{"compound": "TiNbFe4 intermetallic", "space_group": "F-43m, no. 216", "system": "(1 1 0) surface plane, outermost layer 2 Fe, subsurface TiNbFe2", "method": "r2SCAN", "vacuum work function [eV]": 4.03}
{"compound": "C-type Dy2O3", "system": "carbon interstitial", "method": "HSE06", "remark": "4f levels left out", "charge-state transition level (+2/+4) referenced to the VBM [eV]": 2.41, "charge-state transition level (+2/+4) under the CBM [eV]": 3.07, "charge-state transition level (+1/+2) referenced to the VBM [eV]": 3.29, "charge-state transition level (+1/+2) under the CBM [eV]": 2.20, "charge-state transition level (0/+1) referenced to the VBM [eV]": 3.48, "charge-state transition level (0/+1) under the CBM [eV]": 2.01}
{"compound": "CoMoTeO6", "space_group": "P21212", "system": "(001) surface, ending in 2 O over Mo", "method": "r²SCAN+U+rVV10", "site-projected magnetic moment of the outermost Co atoms [Bohr magnetons]": 2.61}
{"compound": "barium lanthanum iron oxide (Ba2LaFe3O9)", "space_group": "P-3m1, no. 164", "system": "(10-11) surface plane, outermost layer a half layer of FeO2, subsurface LaO, FeO2 and BaO, from the bulk band edges", "method": "r2SCAN", "electron affinity χ [eV]": 4.31}